DFT results

HSE gives Y4Ru3Pd in P4/mmm a calculated bandgap energy of 0.0 eV.